Task: estimate the r2SCAN+rVV10 result for a neutral Ag vacancy defect (Vac_{Ag}) in Ag2HgGeS4 in #7 (Ag-rich).
Answer: E_form 0.8 eV